Simulation summary

compound & symmetry & case & theory & result \\
\hline
CrCu$_{7}$ & Fm$\bar{3}$m & neutral Cr vacancy (V$_{Cr}$), 32-atom cell & r2SCAN & density of states within about 0.4 eV of the Fermi level 0.344 states/eV per atom; spin polarisation near the Fermi level -1.28 %; net spin moment of the cell 12.61 μB; largest spin moment on one atom 3.588 μB \\
ZrTiSi$_{4}$ (100) surface & Pmma & 7.2 Å film & r2SCAN & theoretical band gap 0.0 eV \\
MgScNO & P4/mmm & neutral O vacancy, 32-atom cell, from the pure elements & PBEsol & formation energy 6.5 eV \\
MgAu$_{6}$Ge & P4/mmm & Ge-site As (As$_{Ge}$), 1 in 4 & r2SCAN & substitution energy 0.0 eV \\